Calculated properties

| formula | system | theory | remark | result |
|---|---|---|---|---|
| reaction Ru(Me-amd)2(CO)2* → Ru(Me-amd)2(CO)* + CO* on Ru(0001) | Me-amd: N,N'-dimethylacetamidinate | optB88-vdW//rev-vdW-DF2 | the same calculation in rev-vdW-DF2 missed its lab check | forward barrier Ea,fwd, referenced to the adsorbed reactant 0.38 eV; apparent activation energy relative to the gas-phase reactant -3.12 eV |
| CH3C(O)CHC(CH2)O* → CH2C(O)CHC(CH2)O* + H* on Mo(321) | - | optB88-vdW//rev-vdW-DF2 | the same calculation in rev-vdW-DF2 missed its lab check | forward barrier Ea,fwd, referenced to the adsorbed reactant 0.60 eV |